HSE06 hybrid DFT gives CoNi3Au2Sn8 (Pm) an average DOS within approximately ±0.4 eV of the Fermi level of 0.276 states/eV per atom.

BEEF-vdW predicts that trigonal CaCoO<sub>6</sub>Ru (P-31m, no. 162) has an average DOS within approximately ±0.4 eV of the Fermi level of 0.580 states/eV per atom, a spin polarization around the Fermi energy of -34.23 % and a highest spin moment of any atom of 1.054 μ_B.